| crystal | symmetry | case | functional | defect formation energy at mid-gap under the most favorable growth conditions [eV] | interstitial formation energy at mid-gap (elemental reference) [eV] |
|---|---|---|---|---|---|
| ZnTe | P6422 | interstitial Li | the study of a defect (r2SCAN+rVV10, against HSE06's band edges) | 0.89 | -0.49 |
| CdGa4Sb4S | R3m | interstitial Mg | the study of a defect (r2SCAN+rVV10, against HSE06's band edges) | 2.68 | 0.85 |